Calculated properties

HgNbO₂ (space group P6̄m2, #187)
functional: r2SCAN meta-GGA
average volume per atom: 14.8 Å^3/atom

CaTm₅MgS₈ (space group Immm, #71)
functional: r2SCAN meta-GGA
formation energy from the elements: -2.21 eV per atom